DFT-r2SCAN predicts that the (100) surface of AcAuPb (F-43m) has a surface energy of 0.80 J/m².